DD-PBE0 on HSE06 geometries gives the magnesium–titanium complex (Mg_In–Ti_In) in cubic indium oxide (charge +1, spin 1/2, on the In site with 6 O at a mean 2.18 Å and the In site with 6 O at a mean 2.19 Å, about C1 symmetry, nucleus: In with 6 O at 2.15 to 2.32 Å, 3.65 Å from the atom with the most spin) (remark: a lower, rearranged state exists) a C_Q(¹¹⁵In) of 179 MHz and a Voronoi atomic spin population ρ of -0.002 electrons.